gaseous C2H5I, name: iodoethane
functional: r2SCAN-D4//ωB97X-D3(BJ)
AIE: 9.09 eV